{"compound": "gaseous RuO3F", "system": "name: fluorotrioxoruthenium", "method": "G0W0@ωB97X-D3(BJ)//ωB97X-D3(BJ)", "remark": "not checked against measurements", "vertical ionization energy from occupied level 13 (counted from the HOMO, degenerate levels as one) [eV]": 29.4, "vertical ionization energy from occupied level 14 (counted from the HOMO, degenerate levels as one) [eV]": 30.5, "vertical ionization energy from occupied level 15 (counted from the HOMO, degenerate levels as one) [eV]": 36.4}
{"compound": "gaseous NbCl5(C2H4)", "system": "name: pentachloro(ethylene)niobium", "method": "G0W0@ωB97X-D3(BJ)//ωB97X-D3(BJ)", "remark": "not checked against measurements", "vertical ionization energy from occupied level 13 (counted from the HOMO, degenerate levels as one) [eV]": 24.6, "vertical ionization energy from occupied level 14 (counted from the HOMO, degenerate levels as one) [eV]": 25.4, "vertical ionization energy from occupied level 15 (counted from the HOMO, degenerate levels as one) [eV]": 25.4}
{"compound": "gaseous SiCl2(NMe2)2", "system": "name: dichlorobis(dimethylamino)silane", "method": "G0W0@ωB97X-D3(BJ)//ωB97X-D3(BJ)", "vertical ionization energy from occupied level 13 (counted from the HOMO, degenerate levels as one) [eV]": 16.5, "vertical ionization energy from occupied level 14 (counted from the HOMO, degenerate levels as one) [eV]": 17.6}
{"compound": "gaseous Co(SiCl3)(CO)4", "system": "name: tetracarbonyl(trichlorosilyl)cobalt", "method": "G0W0@ωB97X-D3(BJ)//ωB97X-D3(BJ)", "remark": "not checked against measurements", "vertical ionization energy from occupied level 13 (counted from the HOMO, degenerate levels as one) [eV]": 16.5, "vertical ionization energy from occupied level 14 (counted from the HOMO, degenerate levels as one) [eV]": 17.0, "vertical ionization energy from occupied level 15 (counted from the HOMO, degenerate levels as one) [eV]": 17.3, "vertical ionization energy from occupied level 16 (counted from the HOMO, degenerate levels as one) [eV]": 18.0, "vertical ionization energy from occupied level 17 (counted from the HOMO, degenerate levels as one) [eV]": 19.5, "vertical ionization energy from occupied level 18 (counted from the HOMO, degenerate levels as one) [eV]": 20.3}
{"compound": "gaseous SiMe2(OSiMe3)2", "system": "name: octamethyltrisiloxane", "method": "G0W0@ωB97X-D3(BJ)//ωB97X-D3(BJ)", "vertical ionization energy from occupied level 13 (counted from the HOMO, degenerate levels as one) [eV]": 14.5, "vertical ionization energy from occupied level 14 (counted from the HOMO, degenerate levels as one) [eV]": 14.7, "vertical ionization energy from occupied level 15 (counted from the HOMO, degenerate levels as one) [eV]": 15.0, "vertical ionization energy from occupied level 16 (counted from the HOMO, degenerate levels as one) [eV]": 17.0, "vertical ionization energy from occupied level 17 (counted from the HOMO, degenerate levels as one) [eV]": 18.1}
{"compound": "gaseous AlH(tBu)", "system": "name: (tert-butyl)hydridoaluminium", "method": "G0W0@ωB97X-D3(BJ)//ωB97X-D3(BJ)", "remark": "not checked against measurements", "vertical ionization energy from occupied level 13 (counted from the HOMO, degenerate levels as one) [eV]": 25.1}
{"compound": "gaseous HfCl(NMe2)", "system": "name: chloro(dimethylamido)hafnium", "method": "G0W0@ωB97X-D3(BJ)//ωB97X-D3(BJ)", "remark": "not checked against measurements; the spin-orbit correction may lower a closed shell slightly too much", "vertical ionization energy from occupied level 13 (counted from the HOMO, degenerate levels as one) [eV]": 24.0, "vertical ionization energy from occupied level 14 (counted from the HOMO, degenerate levels as one) [eV]": 27.7}
{"compound": "gaseous W(CO)5(CNMe)", "system": "name: pentacarbonyl(methyl isocyanide)tungsten", "method": "G0W0@ωB97X-D3(BJ)//ωB97X-D3(BJ)", "remark": "not checked against measurements", "vertical ionization energy from occupied level 13 (counted from the HOMO, degenerate levels as one) [eV]": 18.9, "vertical ionization energy from occupied level 14 (counted from the HOMO, degenerate levels as one) [eV]": 19.0, "vertical ionization energy from occupied level 15 (counted from the HOMO, degenerate levels as one) [eV]": 25.4, "vertical ionization energy from occupied level 16 (counted from the HOMO, degenerate levels as one) [eV]": 30.3, "vertical ionization energy from occupied level 17 (counted from the HOMO, degenerate levels as one) [eV]": 34.1}